First-principles data

We ran GW (G0W0@r²SCAN) on PdSnS (Pca21) and found that its computed bandgap energy is 0.5 eV.

We ran HSE06 on Sn3PbO8 (Immm) and found that its computed direct band gap is 1.868 eV.